Calculations on N substituting for O near the a-HfO₂/a-InGaZn₄O₇ interface (0.8 Å into the amorphous InGaZn4O7 from interface 2, at a site bonded to 1 Hf + 1 In + 2 Zn, Fermi level at the VBM of amorphous InGaZn4O7, against N2 molecules and O2 molecules) with DFT-HSE06 (remark: one site in one model; not checked against measurements) yield a formation energy (charge 0) of 4.81 eV and a formation energy (charge -1) of 6.34 eV.

Calculations on interstitial Zn near the interface of amorphous SiO2 on amorphous InGaZnO4 (model 2) (0.7 Å into the amorphous SiO2 from interface 1, bonded to 4 O at charge +2, bonded to 4 O at charge 0, Fermi level at the VBM of amorphous InGaZnO4, against hcp Zn) with DFT-HSE06 (remark: one site in one model; not converged with the cell's size; a hybrid's energy for a metal is a doubtful reference; not checked against measurements) yield a formation energy (charge +1) of -2.11 eV.

With DFT-HSE06, we obtain for interstitial H in amorphous In-Sn-Zn oxide (In:Sn:Zn = 1:1:1) (mean over sites, Fermi level at the conduction band minimum, against ½H2) (remark: a learned potential made the glass; not checked against measurements) a formation energy (charge +1) of -1.03 eV and a formation energy (charge -1, counting only the hydride at -1) of 1.45 eV.

With DFT-HSE06, we obtain for In substituting for Al near the a-Al₂O₃/a-InGa₃Zn₂O₈ interface (1.3 Å into the amorphous Al2O3 from interface 2, at a site bonded to 4 O, Fermi level at the VBM of amorphous InGa3Zn2O8, against tetragonal In and fcc Al) (remark: one site in one model; a hybrid's energy for a metal is a doubtful reference; not checked against measurements) a formation energy (charge 0) of 4.71 eV.

Calculations on an O vacancy near the interface of Al2O3/SiO2 on Si(001) (1.4 Å into the amorphous SiO2 from interface 4, the lower (001) face of Si against SiO2, at a site bonded to 2 Si, Fermi level at the VBM of Si, against O2 molecules) with HISS (remark: one site in one model; includes a wider rearrangement of the stack; not checked against measurements) yield a formation energy (charge +2) of 6.18 eV.

Calculations on O* on Mo(321) with 5.4 pre-adsorbed I* per nm² (in-plane cell area 1.11 nm²) with RPBE//rev-vdW-DF2 (remark: the same calculation in rev-vdW-DF2 missed its lab check on clean surfaces) yield a formation energy (against H2O(g) and H2(g)) of -0.74 eV and a change in adsorption energy from the clean surface (positive if weaker) of 0.68 eV.

With rev-vdW-DF2, we obtain for H* on Ir(211) with 5.5 pre-adsorbed O* per nm² (in-plane cell area 1.09 nm²) (remark: this method missed its lab check on clean surfaces) a formation energy (against H2(g)) of -0.43 eV and a change in adsorption energy from the clean surface (positive if weaker) of 0.33 eV.

Calculations on SiH3SiH2 adsorbed on Si-terminated Mo5Si3(110) with RPBE//rev-vdW-DF2 (remark: the same calculation in rev-vdW-DF2 missed its lab check) yield a formation energy (against SiH4(g) and H2(g)) of -0.48 eV.

With DFT-r2SCAN, we obtain for Ga vacancy near the interface of coherently strained Al₀.₅Ga₀.₅N on GaN(0001) (d = 3.6 Å into GaN from interface 1, the (0001) (Ga-polar) face of GaN against Al₀.₅Ga₀.₅N, 4-fold N coordination, Fermi level at the GaN valence-band maximum, vs. α-Ga) (remark: one site in one model; the defect moves or rebonds away from this site; includes a wider rearrangement of the stack; not checked against measurements) a formation energy (charge +4) of 7.51 eV.

Calculations on CH₂* on Al/Rh-terminated RhAl(110) precovered with 7.9 CH₃/nm² (in-plane cell area 1.01 nm²) with optB88-vdW//rev-vdW-DF2 (remark: the same calculation in rev-vdW-DF2 missed its lab check on clean surfaces) yield a formation energy (against CH4(g) and H2(g)) of 2.06 eV and a change in adsorption energy from the clean surface (positive if weaker) of 0.72 eV.

With DFT-HSE06, we obtain for interstitial oxygen near the interface of an Al₂O₃ layer on As-terminated In₀.₅Ga₀.₅As(001) (0.4 Å into the In0.5Ga0.5As from interface 1, the upper As-terminated (001) face of In0.5Ga0.5As against Al2O3, bonded to 3 Al at charge 0, bonded to 3 Al at charge -2, Fermi level at the VBM of In0.5Ga0.5As, against O2 molecules) (remark: one site in one model; the defect moves or rebonds away from this site; not checked against measurements) a formation energy (charge 0) of -2.80 eV.

Calculations on nitrogen vacancy (V_N) in the vicinity of the Si₃N₄/Si(111) interface (3.2 Å inside amorphous Si₃N₄ from interface 1, site with 3 bonds to Si, EF set at EV of Si, exchange with N₂ molecules) with DFT-HSE06 (remark: one site in one model; not checked against measurements) yield a formation energy (charge +1) of 4.41 eV, a formation energy (charge 0) of 4.71 eV and a formation energy (charge -1) of 5.61 eV.